Calculated properties

| Crystal | Space group | Functional | Result |
|---|---|---|---|
| BaYSe2 | R-3m | r2SCAN+rVV10 | Im ε_inter at ħω = 0.5 eV 8.6; Im ε_inter at ħω = 0.75 eV 3.1; Im ε_inter at ħω = 1 eV 1.7; Im ε_inter at ħω = 1.25 eV 1.1; Im ε_inter at ħω = 1.5 eV 0.74; Im ε_inter at ħω = 2 eV 0.60 |
| Mg2Ir2Al3 | C2/m | DFT-r2SCAN | Im ε_inter at ħω = 0.5 eV 60; Im ε_inter at ħω = 0.75 eV 43; Im ε_inter at ħω = 1 eV 34; Im ε_inter at ħω = 1.25 eV 25; Im ε_inter at ħω = 1.5 eV 19; Im ε_inter at ħω = 2 eV 11 |
| Ca2IrSn8 | P4/mmm | DFT-r2SCAN | Im ε_inter at ħω = 3 eV 13; Im ε_inter at ħω = 5 eV 5.9 |
| Ca3Cu3Zn | C2/m | DFT-r2SCAN | Im ε_inter at ħω = 3 eV 5.1; Im ε_inter at ħω = 5 eV 2.9 |